Calculated properties

- YInV2O8 (I-4): DFT (PBEsol) calculated band gap 2.0 eV
- Cd3Mg2STe4 (Cm): DFT (PBE) calculated band gap 1.1 eV
- Nb2Ru4TaTi (Amm2), at 4 GPa: DFT (PBEsol) calculated band gap 0.0 eV
- B6N5P (P-6m2), at 8 GPa: rev-vdW-DF2 (remark: doubtful: the gap is so narrow that the bands may be crossed or inverted) calculated band gap 0.0 eV
- GeO7SiY2 (C2/m), -1% uniaxial strain along [100]: HSE06@PBE calculated band gap 6.3 eV
- Br4Na2Zn (Pnma), -1.5% biaxial strain in the (001) plane: DFT (PBEsol) calculated band gap 3.7 eV
- zinc-blende magnesium sulfide: DFT (PBEsol) calculated band gap 3.3 eV
- GaIn5Sb6 (Pm): PBE+D3 calculated band gap 0.0 eV
- Al2ClP (P-6m2): rev-vdW-DF2 calculated band gap 0.8 eV
- SeTeW (P63mc), +0.75% biaxial strain in the (0001) plane: HSE06@PBE calculated band gap 1.0 eV
- InPbS (R-3m), at 3 GPa: DFT-LDA calculated band gap 0.0 eV
- AsO4Ta (Cmmm), started as Cmmm: PBE0 calculated band gap 2.7 eV